Relaxed structures from a DFT study of the reaction N-H* + Sn(iPr)(NMe2)3 → N-Sn(iPr)(NMe2)2* + HNMe2 (first ligand exchange) on β-Si3N4(0001) with 6.0 NH2 and 6.0 NH per nm²

They can include metastable forms, forms that only their symmetry keeps from distorting, and reference structures, such as a clean host or a free molecule. Many lattices were held, and may come from another functional. Learned potentials proposed many of the starting structures, and made any amorphous part.

A slab (7 C, 63 H, 71 N, 45 Si and 1 Sn atoms), relaxed in r2SCAN+rVV10 with the first 60 atoms held:
187
Lattice="13.1581 0 0 -6.5791 11.3953 0 0 0 30" pbc="T T F"
H 10.907 0.976 6
H 6.859 1.361 6
H 1.971 1.461 6
H 4.328 4.775 6
H 0.28 5.159 6
H 8.55 5.26 6
H -2.251 8.573 6
H 6.859 8.958 6
H 1.971 9.058 6
H 4.546 1.866 6.36
H -0.657 2.727 6.36
H 9.268 3.005 6.359
H -2.033 5.664 6.36
H 5.922 6.525 6.36
H 2.69 6.803 6.359
H 4.546 9.463 6.36
H -0.657 10.323 6.36
H -3.89 10.602 6.359
N 8.772 0 7.197
Si 10.487 0.212 7.197
Si 7.731 1.378 7.197
Si 1.52 2.207 7.197
N -0.203 2.392 7.197
N 4.609 2.426 7.197
N 8.752 2.779 7.197
N 2.193 3.798 7.197
Si 3.908 4.011 7.197
Si 1.152 5.177 7.197
Si 8.099 6.006 7.197
N -1.97 6.225 7.197
N 6.376 6.19 7.197
N 2.173 6.577 7.197
N -4.386 7.597 7.197
Si -2.672 7.809 7.197
Si 7.731 8.975 7.197
Si 1.52 9.804 7.197
N -0.203 9.989 7.197
N 4.609 10.023 7.197
N -4.406 10.375 7.197
N 4.386 0 8.649
N 10.985 1.02 8.649
N 1.97 1.372 8.649
N 6.782 1.406 8.649
Si 5.059 1.591 8.649
Si -1.152 2.42 8.649
Si 9.251 3.586 8.649
N -2.193 3.798 8.649
N 4.406 4.818 8.649
N 0.203 5.205 8.649
N 8.549 5.171 8.649
Si -1.52 5.39 8.649
Si 5.427 6.218 8.649
Si 2.672 7.384 8.649
N 4.386 7.597 8.649
N -2.173 8.617 8.649
N 1.97 8.969 8.649
N 6.782 9.003 8.649
Si 5.059 9.188 8.649
Si -1.152 10.017 8.649
Si -3.908 11.183 8.649
N 8.773 -0.001 10.131
Si 10.494 0.199 10.103
Si 7.739 1.39 10.101
Si 1.504 2.208 10.099
N -0.22 2.39 10.095
N 4.618 2.414 10.094
N 8.76 2.791 10.094
N 2.193 3.799 10.13
Si 3.914 3.999 10.101
Si 1.158 5.189 10.102
Si 8.085 6.007 10.102
N -1.963 6.211 10.094
N 6.36 6.192 10.095
N 2.181 6.59 10.094
N -4.387 7.598 10.13
Si -2.666 7.797 10.101
Si 7.737 8.988 10.106
Si 1.506 9.805 10.101
N -0.218 9.99 10.094
N 4.619 10.009 10.095
N -4.399 10.39 10.094
N 4.387 0.003 11.642
N 10.995 0.996 11.561
N 1.95 1.376 11.552
N 6.796 1.419 11.556
Si 5.077 1.589 11.554
Si -1.164 2.406 11.556
Si 9.245 3.601 11.555
N 10.964 3.795 11.644
N 4.413 4.802 11.554
N 0.214 5.22 11.555
N 8.53 5.174 11.553
Si -1.506 5.382 11.555
Si 5.419 6.207 11.557
Si 2.667 7.4 11.555
N 4.386 7.596 11.648
N -2.165 8.6 11.555
N 1.947 8.971 11.556
N 6.797 9.025 11.567
Si 5.077 9.182 11.557
Si -1.165 10.008 11.553
Si -3.91 11.2 11.553
N -0.158 2.424 12.937
N 4.559 2.451 12.935
N 8.758 2.72 12.935
N -2.019 6.243 12.937
N 6.427 6.224 12.938
N 2.177 6.523 12.937
N -0.167 10.021 12.94
N 4.543 10.035 12.942
N -4.385 10.319 12.937
Si 10.472 0.224 13.023
Si 7.724 1.363 13.019
Si 1.537 2.216 13.008
Si 3.896 4.024 13.013
Si 1.143 5.164 13.017
Si 8.125 6.002 13.023
Si -2.679 7.817 13.012
Si 7.733 8.962 13.035
Si 1.526 9.805 13.016
N 2.193 3.803 13.176
N -4.381 7.598 13.174
N 2.188 11.391 13.183
H 4.136 1.818 13.615
H 9.508 2.685 13.626
H -0.493 3.11 13.616
H -2.466 5.615 13.611
H 2.936 6.473 13.618
H 6.085 6.893 13.628
H 4.062 9.398 13.582
H -3.617 10.267 13.606
H -0.499 10.71 13.617
N 10.926 1.116 14.43
N 6.72 1.295 14.426
N 2.103 1.375 14.407
N 4.349 4.924 14.419
N 0.142 5.09 14.422
N 8.7 5.19 14.426
N -2.235 8.7 14.438
N 2.083 8.964 14.419
H 5.99 9.643 14.353
H 1.778 0.422 14.506
H 11.909 1.334 14.532
H 6.052 2.045 14.55
H 5.34 5.095 14.532
H -0.551 5.817 14.543
H 1.775 8.009 14.541
H -1.249 8.913 14.538
N 6.75 8.966 14.454
H 8.391 4.237 14.564
H 10.543 0.751 15.294
H 7.223 1.102 15.282
H 2.001 1.891 15.271
H 3.938 4.583 15.279
H 0.63 4.888 15.285
H 8.553 5.767 15.259
H -2.586 8.246 15.275
H 2.019 9.491 15.28
H 4.436 9.241 15.821
H -3.674 10.621 15.967
H 5.865 6.537 16.098
Sn 7.451 8.939 16.363
H 6.75 5.124 16.701
N 7.814 6.943 16.788
H 0.934 0.579 16.881
C 6.566 6.198 16.868
C 4.456 9.209 16.912
C -4.145 10.368 16.923
H 4.066 8.218 17.216
H 3.736 9.96 17.281
H -2.474 9.042 17.419
N 5.779 9.481 17.422
C 1.756 0.213 17.502
H 2.493 1.02 17.611
H 8.946 5.478 17.774
H 6.063 6.297 17.847
H -3.49 7.09 17.774
C 8.721 6.553 17.853
C -3.068 9.844 17.865
H -2.373 10.656 18.116
H 1.339 0.016 18.494
H -3.484 9.471 18.806
H 8.314 6.722 18.866
C 5.843 9.344 18.861
H 5.51 8.352 19.218
H 6.866 9.495 19.226
H 5.206 10.094 19.357

A slab (7 C, 63 H, 71 N, 45 Si and 1 Sn atoms), relaxed in r2SCAN+rVV10 with the first 60 atoms held:
187
Lattice="13.1581 0 0 -6.5791 11.3953 0 0 0 30" pbc="T T F"
H 10.907 0.976 6
H 6.859 1.361 6
H 1.971 1.461 6
H 4.328 4.775 6
H 0.28 5.159 6
H 8.55 5.26 6
H -2.251 8.573 6
H 6.859 8.958 6
H 1.971 9.058 6
H 4.546 1.866 6.36
H -0.657 2.727 6.36
H 9.268 3.005 6.359
H -2.033 5.664 6.36
H 5.922 6.525 6.36
H 2.69 6.803 6.359
H 4.546 9.463 6.36
H -0.657 10.323 6.36
H -3.89 10.602 6.359
N 8.772 0 7.197
Si 10.487 0.212 7.197
Si 7.731 1.378 7.197
Si 1.52 2.207 7.197
N -0.203 2.392 7.197
N 4.609 2.426 7.197
N 8.752 2.779 7.197
N 2.193 3.798 7.197
Si 3.908 4.011 7.197
Si 1.152 5.177 7.197
Si 8.099 6.006 7.197
N -1.97 6.225 7.197
N 6.376 6.19 7.197
N 2.173 6.577 7.197
N -4.386 7.597 7.197
Si -2.672 7.809 7.197
Si 7.731 8.975 7.197
Si 1.52 9.804 7.197
N -0.203 9.989 7.197
N 4.609 10.023 7.197
N -4.406 10.375 7.197
N 4.386 0 8.649
N 10.985 1.02 8.649
N 1.97 1.372 8.649
N 6.782 1.406 8.649
Si 5.059 1.591 8.649
Si -1.152 2.42 8.649
Si 9.251 3.586 8.649
N -2.193 3.798 8.649
N 4.406 4.818 8.649
N 0.203 5.205 8.649
N 8.549 5.171 8.649
Si -1.52 5.39 8.649
Si 5.427 6.218 8.649
Si 2.672 7.384 8.649
N 4.386 7.597 8.649
N -2.173 8.617 8.649
N 1.97 8.969 8.649
N 6.782 9.003 8.649
Si 5.059 9.188 8.649
Si -1.152 10.017 8.649
Si -3.908 11.183 8.649
Si 10.491 0.2 10.101
Si 7.739 1.389 10.102
Si 1.506 2.208 10.101
N -0.218 2.393 10.093
N 4.617 2.413 10.094
N 8.76 2.791 10.093
N 2.193 3.799 10.132
Si 3.914 3.998 10.101
Si 1.159 5.191 10.102
Si 8.085 6.006 10.102
N -1.961 6.211 10.094
N 6.36 6.19 10.095
N 2.182 6.593 10.096
N -4.386 7.597 10.131
Si -2.664 7.797 10.101
Si 7.738 8.987 10.1
Si 1.505 9.801 10.109
N -0.219 9.987 10.094
N 4.615 10.009 10.094
N -4.4 10.389 10.093
N 2.192 11.393 10.131
N 4.385 -0.001 11.641
N 10.992 1.002 11.551
N 1.949 1.374 11.555
N 6.796 1.425 11.555
Si 5.077 1.584 11.552
Si -1.163 2.408 11.553
Si 9.249 3.601 11.555
N -2.191 3.798 11.642
N 4.413 4.798 11.556
N 0.217 5.223 11.558
N 8.529 5.172 11.556
Si -1.504 5.384 11.555
Si 5.416 6.206 11.555
Si 2.666 7.405 11.556
N 4.386 7.597 11.65
N -2.167 8.597 11.556
N 1.941 8.972 11.573
N 6.793 9.019 11.553
Si 5.073 9.186 11.554
Si -1.163 10.005 11.555
Si -3.911 11.198 11.553
N -0.158 2.426 12.933
N 4.559 2.442 12.935
N 8.764 2.726 12.937
N -2.018 6.246 12.936
N 6.42 6.222 12.939
N 2.198 6.505 12.938
N -0.165 10.035 12.939
N 4.554 10.05 12.935
N -4.396 10.318 12.935
Si 10.476 0.237 13.019
Si 7.727 1.37 13.018
Si 1.534 2.205 13.018
Si 3.898 4.012 13.011
Si 1.146 5.154 13.019
Si 8.115 6.004 13.019
Si -2.683 7.817 13.015
Si 7.729 8.958 13.008
Si 1.529 9.819 13.048
N 8.771 0.006 13.178
N 2.194 3.792 13.182
N 8.77 7.594 13.177
H 4.139 1.808 13.617
H 9.524 2.662 13.618
H -0.503 3.097 13.621
H -2.433 5.613 13.622
H 2.988 6.401 13.579
H 6.086 6.907 13.617
H 4.133 9.415 13.612
H -3.632 10.262 13.611
H -0.512 10.722 13.609
H 1.836 7.933 14.256
N 10.91 1.133 14.423
N 6.728 1.315 14.425
N 2.093 1.368 14.424
N 4.343 4.916 14.418
N 0.151 5.1 14.429
N 8.675 5.174 14.426
N -2.239 8.715 14.421
N 2.006 8.927 14.438
N 6.719 8.916 14.418
H 1.79 0.41 14.541
H 11.894 1.344 14.525
H 6.06 2.065 14.547
H 8.387 4.213 14.548
H 5.326 5.125 14.536
H -1.252 8.893 14.548
H 6.081 9.699 14.5
H -0.515 5.849 14.566
H 10.542 0.66 15.252
H 7.241 1.136 15.28
H 2.007 1.892 15.285
H 3.938 4.562 15.276
H 0.638 4.873 15.286
H 8.597 5.701 15.286
H -2.657 8.374 15.278
H 7.245 8.788 15.274
H -0.436 10.356 15.802
H 5.055 7.451 15.975
H 2.723 6.587 16.099
Sn 2.314 9.134 16.428
H 5.322 9.81 16.572
N 3.481 10.792 16.835
C 4.633 7.095 16.92
C 3.11 7.169 16.948
C -0.481 10.312 16.891
H 12.029 0.136 16.952
H 4.959 6.055 17.052
H -1.479 9.937 17.169
C 4.882 10.612 17.168
H -0.421 11.352 17.264
H 8.386 0.522 17.438
H 9.913 1.421 17.39
N 0.559 9.464 17.427
C 9.459 0.449 17.636
H 5.076 7.676 17.736
C 2.543 6.595 18.24
H 5.048 10.375 18.235
H 1.451 6.638 18.275
H 2.844 5.544 18.35
H 9.587 0.294 18.722
C 0.606 9.526 18.873
H 2.929 7.125 19.117
H 1.433 8.931 19.269
H -0.323 9.127 19.309
H 0.723 10.556 19.255
